Calculated properties

RPBE//rev-vdW-DF2 run on the reaction Ti(CH3CH(CH3)O)2* → Ti(CH3CH(CH3)O)(CH3C(CH3)O)* + H* on Si-terminated C54-TiSi2(111) (remark: this method puts whole depositions too far uphill) finished: reaction energy (each species adsorbed separately) = 0.46 eV
rev-vdW-DF2 run on H* + WCl₆* → HCl* + WCl₅* on Si-terminated tetragonal WSi₂(112) (remark: this method puts whole depositions too far uphill) finished: reaction energy (each species adsorbed separately) = 0.24 eV
rev-vdW-DF2 run on the reaction CFCO* → CF* + CO* on Ru(0001) (remark: not checked against measurements) finished: reaction energy (each species adsorbed separately) = -1.30 eV
RPBE//rev-vdW-DF2 run on the reaction MoH(CO)2* → MoH(CO)* + CO* on Mo(110) (remark: this method puts whole depositions too far uphill) finished: reaction energy (each species adsorbed separately) = 0.24 eV
RPBE//r2SCAN+rVV10 run on hydroxylated monoclinic ZrO2(-111), with 4.5 bridging OH per nm², etch step HCl(g) → Cl (on 1 Zr) + H (on 1 O) (HCl splitting its H-Cl bond, starting over Zr and O), 1.33 nm² cell (remark: not checked against measurements) finished: reaction energy (from the separated reactants to the product) = -0.76 eV
rev-vdW-DF2 run on the reaction Ru(OH)* → Ru* + OH* on Ru/Si-terminated CsCl-type RuSi(110) (remark: this method puts whole depositions too far uphill) finished: reaction energy (each species adsorbed separately) = 0.40 eV
optB88-vdW//rev-vdW-DF2 run on Mo(NH₃)Cl₄* decomposition to Mo(NH₂)Cl₄* + H* over Mo/N-terminated β-Mo₂N(001) (remark: this method puts whole depositions too far uphill) finished: reaction energy (each species adsorbed separately) = -0.13 eV
HSE06-D3(BJ)//r2SCAN+rVV10 run on SiO₂(101) (α-cristobalite, 4.9 single SiOH/nm²), reaction O-[C3H9Si]* + Ru(EtCp)2 → O-Ru(EtCp)* + [C3H9Si]EtCp (Ru(EtCp)2 = bis(ethylcyclopentadienyl)ruthenium) at a full inhibitor layer of (dimethylamino)trimethylsilane (bound by SiMe3(NMe2) + H* → SiC3H9* + C2H7N; 2.5 per nm²), less one molecule per cell,, 1.63 nm² cell (remark: not checked against measurements) finished: reaction energy (from the separated reactants to the adsorbed products) = 2.63 eV
rev-vdW-DF2//r2SCAN+rVV10 run on amorphous Al2O3 with 7.2 OH per nm², reaction OH* + Si(nBu)(OH)3 → C4H11O3Si* + H2O (Si(nBu)(OH)3 = butyltrihydroxysilane), 1.11 nm² cell (remark: not checked against measurements; one patch of a glass that a learned potential made; the slab has a lower form) finished: reaction energy (from the separated reactants to the adsorbed products) = -1.11 eV, reaction energy (from the separated reactants to the separated products) = -0.24 eV, desorption energy of the gaseous product = 0.87 eV
rev-vdW-DF2//r2SCAN+rVV10 run on clean W(110), reaction Ta(NMe2)5 → Ta(NMe2)4* + NMe2* (Ta(NMe2)5 = pentakis(dimethylamido)tantalum) at a full inhibitor layer of aniline (bound by aniline → C6H6N* + ½ H2; 2.0 per nm²), less one molecule per cell,, 1.48 nm² cell (remark: not checked against measurements; a product has no bond to the surface, and might desorb) finished: reaction energy (from the separated reactants to the adsorbed products) = -1.07 eV
RPBE//rev-vdW-DF2 run on the reaction Rh(CH2CHCH)(CO)2* → Rh(CO)2* + CH2CHCH* on Al/Rh-terminated RhAl(110) (remark: this method puts whole depositions too far uphill) finished: reaction energy (each species adsorbed separately) = 0.25 eV
ωB97M-V//r2SCAN+rVV10 run on a-HfO₂ (6.7 OH/nm²), reaction O-H* + HfI4 → O-HfI3* + HI at a full inhibitor layer of trimethoxy(propyl)silane (bound by Si(nPr)(OMe)3 + H* → SiC5H13O2* + CH4O; 2.5 per nm²), 1.19 nm² cell (remark: not checked against measurements; one patch of a glass that a learned potential made) finished: reaction energy (from the separated reactants to the adsorbed products) = -1.30 eV
rev-vdW-DF2 run on H atom transfer from adsorbed CH₂CH to the Al-terminated RuAl(100) surface, leaving C₂H₂* (remark: not checked against measurements) finished: reaction energy (each species adsorbed separately) = 0.38 eV
r2SCAN+rVV10 run on Si(111), with one H on each top Si atom, etch step (*Si)3SiH + I(g) → (*Si)3Si• + HI(g) (I• taking H), 1.15 nm² cell (remark: not checked against measurements; the product is barely a minimum; without the halogen atom's spin-orbit coupling) finished: reaction energy (from the separated reactants to the adsorbed products, before desorption) = -0.11 eV
optB88-vdW//rev-vdW-DF2 run on CH₃NH₂* → CH₃* + NH₂* on the Si-terminated ZrSi₂(021) surface (c < a < b) (remark: not checked against measurements) finished: reaction energy (each species adsorbed separately) = -1.77 eV
r2SCAN+rVV10//rev-vdW-DF2 run on surface reaction C₂H₅(ad) → CH₃(ad) + CH₂(ad) on Si-terminated MoSi₂(10-11) (hexagonal phase) (remark: not checked against measurements) finished: reaction energy (each species adsorbed separately) = -0.37 eV